Compound	Space group	Theory	Resistivity at 300 K [μΩ cm]	expt.
L12 lanthanum tristannide	Pm-3m	PBEsol + spin-orbit coupling	22.0	resistivity 19.5 μΩ cm (AuCu3 type, single crystal, 300 K, four-probe dc)
half-Heusler MgPtSb	F-43m	PBEsol + spin-orbit coupling	13.0	-